Simulation summary

K2MnBr4 [I4/mmm], on the lattice of Rb2MnBr4 | PBEsol+SOC | magnetization M: 0.71 Bohr magnetons per atom